Computed values

Si0.5Ge0.5(100)-(2×1), with one Cl on each dimer atom, one impact of a neutral 5 eV H atom, incident along the normal, on a line that passes 0.53 Å from Cl 2.0 Å above the top and 1.22 Å from Ge at the top, slab at 0 K | r2SCAN molecular dynamics (remark: not checked against measurements; one trajectory, not a mean) | exit energy of the reflected H: 4.84 eV | final-to-initial energy ratio of scattered H: 96.9 % | exit angle of the scattered H from the surface normal: 72 ° | total scattering angle of reflected H with respect to the incident beam direction: 108 °